| formula | system | method | remark | reacting Hf-O distance at the transition state [Å] | reacting Cl-Hf distance at the transition state (shorter of two) [Å] | longer active Cl-Hf distance in the transition state [Å] |
|---|---|---|---|---|---|---|
| amorphous HfO₂ film surface with an areal OH density of 6.7/nm² | reaction HfCl4 → HfCl3* + Cl* at a full inhibitor layer of 1-hexyne (bound by BuCCH + OH* → C6H9* + H2O; 5.0 per nm²), less one molecule per cell,, 1.19 nm² of surface per supercell | r2SCAN+rVV10 | one patch of a glass that a learned potential made | 2.35 | 2.65 | 3.00 |